rhombohedral TiWCSi in #160, -2.4% biaxial strain in the (0001) plane; HSE06; density of states within about 0.2 eV of the Fermi energy 0.641 states/eV per atom; mean Fermi speed 4.610 10⁵ m/s
trigonal Cs2Li4UO6 in #164; PBEsol+U+D3(BJ) (remark: doubtful); conduction-band effective mass 4.66 mₑ
Cd2MgSe2Te in P3m1; r²SCAN; calculated bandgap energy 1.21 eV
La6HfSc2 in C2/m; HSE06; calculated bandgap energy 0.00 eV
monoclinic Zr2Pt2Se5Te3 in #6, -0.8% uniaxial strain along [100]; rev-vdW-DF2; density of states within about 0.4 eV of the Fermi energy 0.279 states/eV per atom; E(ε) − E(0) 0.378 meV/atom; σ (uniaxial, tension positive) -0.598 GPa
tetragonal NbPt3 in #139, +1.2% biaxial strain in the (001) plane; r²SCAN; (001) out-of-plane strain -1.370 %
wurtzite InSb, +2.25% shear strain between [11-20] and [0001]; r²SCAN; mean nearest-neighbor separation 2.832 angstrom; shortest Sb–X distance (X in the first shell) 2.832 angstrom; first-shell Sb bond distance (max.) 2.847 angstrom
orthorhombic CSe2 in #60; MGGAC (remark: doubtful); conduction-band effective mass 1.41 mₑ
Re3Ir in Pm-3m, on the lattice of Mn3Ir; r²SCAN; mean Fermi speed 5.569 10⁵ m/s; shear modulus (VRH average) 194.4 GPa; VRH-averaged elastic modulus E 489.1 GPa; elastic stiffness c11 509.6 GPa; elastic stiffness c44 255.2 GPa; Poisson's ratio (Voigt–Reuss–Hill average) 0.258
hexagonal Ti3Pd2PtIn3 in #189; MACE-MPA-0 (machine-learned potential); formation enthalpy -0.44 eV per atom
Pb6Si3C in R3m; LDA; density of states within about 0.2 eV of the Fermi energy 0.253 states/eV per atom
CaFe3O4 in R-3c; r²SCAN; magnetization M 0.00 μB per atom